First-principles data

Calculations on orthorhombic Ca-Ni-Pd-Pb compound CaNi2Pd2Pb6 (space group Amm2) with GGA-PBEsol yield a lowest optical phonon at the zone centre (negative if imaginary) of 33.30 cm⁻¹.